First-principles data

compound  case  method  remark  ²H QCC (C_Q) [MHz]  η (EFG)
low-density amorphous structure of InGaZnO4 at 5.53 grams per cubic centimetre  H atom (neighbours Zn at 1.76 Å (which has 3 O), In at 1.94 Å (5 O); nearest O at 2.44 and 2.51 Å) at interstitial H (charge -1; as H on metal; nearest metals Zn at 1.8 Å, In at 1.9 Å, Zn at 2.5 Å, Ga at 2.8 Å and In at 3.1 Å)  r²SCAN  such values missed their lab check, which had only other elements; a learned potential made the glass; usually not the lowest form at this charge  -0.032  0.69